DFT results

## Br6CeIn2Na (R3)
r²SCAN+U results
average partial charge on sodium by Bader partitioning: 0.88 e
average partial charge on cerium by Bader partitioning: 1.99 e
average partial charge on indium by Bader partitioning: 0.76 e
average partial charge on bromine by Bader partitioning: -0.73 e

## CoCuZnZr2 (P21/m)
DFT-r2SCAN results
number of electrons in occupied 3d states per Zn atom: 9.9
occupied Zn 3d band center relative to the Fermi level: -7.33 eV

## AlO4VZn (Imma)
r²SCAN+U results
electron band mass: 4.70 m_0

## CuO7P2Pb (P21/c)
r²SCAN+U results
principal EFG component Vzz at the Pb site: -10.5 ×10²¹ V/m²
EFG asymmetry parameter η at the Pb site: 0.24
principal EFG component Vzz at the Cu site: -18.5 ×10²¹ V/m²
EFG asymmetry parameter η at the Cu site: 0.06
size of the Cu NMR quadrupolar coupling CQ: 98.6 MHz
highest pure quadrupole resonance frequency of copper: 49.4 MHz

## Na3Np2Te6Tl (C2/m)
r²SCAN+rVV10 results
cell volume per atom: 33 Å³ per atom

## Hf3Zn2 (P4/mmm)
DFT-r2SCAN results
L* value: 78
CIE a*: 0.00
CIELAB b*: -1
chroma in the CIE L*a*b* colour space: 1

## Fe2SSe (P4mm)
r²SCAN+rVV10 results
electron effective mass in the ab plane: 1.7 m_0
electron effective mass along [001]: 2.2 m_0

## AgOTiZr2 (P4/mmm)
DFT-r2SCAN results
cell volume per atom: 16 Å³ per atom

## CoPtY3 (P21/c)
DFT-r2SCAN results
electronic density of states N(EF) with SO coupling: 0.76 per eV per atom
E_coh with spin-orbit coupling: 4.93 eV per atom

## Br8CaK3Rb3 (R-3m)
r²SCAN+rVV10 results
electron density-of-states effective mass: 0.41 m_0
effective DOS Nc (T = 300 K): 6.5e+18 cm^-3
E_CB2 − E_CB1: 0.93 eV
hole eff. mass: 6.4 m_0
density-of-states mass md* for holes: 8.1 m_0
effective valence band density of states (300 K): 5.8e+20 cm^-3

## LaSc5 (Cm)
DFT-r2SCAN results
average partial charge on lanthanum by Bader partitioning: -0.40 e

## CdGePt5 (P4/mmm)
DFT-r2SCAN results
reflectance at 450 nm: 61 %
reflectance at 550 nm: 64 %
reflectance at 633 nm: 62 %
reflectance at 650 nm: 61 %

## Eu2I6Pb (R-3m)
r²SCAN+rVV10 results
electron band mass: 0.45 m_0

## V5W7 (C2/m)
DFT-r2SCAN results
bulk elastic modulus: 265 GPa

## CaRh3Ga2 (P6/mmm)
DFT-r2SCAN results
average partial charge on calcium by Bader partitioning: 1.45 e
average partial charge on rhodium by Bader partitioning: -0.73 e
average partial charge on gallium by Bader partitioning: 0.37 e

## Fe5Pd (Cmmm)
DFT-r2SCAN results
ratio of absorption cross-section to particle volume for a small sphere suspended in water at wavelengths of 400 to 700 nm: 17 μm²/μm³
ratio of absorption cross-section to particle volume for a small sphere suspended in water at wavelengths of 700 to 1350 nm: 5.0 μm²/μm³